{"formula": "Mo3N4Te7I4", "sg": "P1", "xc": "r2SCAN+rVV10", "E_form [eV/atom]": -0.16}